Calculated properties

Cs3NaOs2O9 (P63/mmc) by r²SCAN => principal EFG component V_zz at the Na site 0.37 ×10²¹ V/m², EFG asymmetry parameter η at the Na site 0.02, abs(C_Q) for Na 0.935 MHz, highest Na NQR frequency 0.468 MHz
C8H10O3 (P21) by r2SCAN+rVV10 => nearest-neighbour H–O distance 0.98 Å, nearest-neighbour C–H distance 1.08 Å, nearest-neighbour C–O distance 1.24 Å, nearest-neighbour C–C distance 1.35 Å
Sr2IrGa3 (P63/mmc) by r²SCAN => density of states at the Fermi level with spin-orbit coupling 0.42 per eV per atom
BiInTeS2 (P21/m) by r2SCAN+rVV10 => volume 28.3 Å³ per atom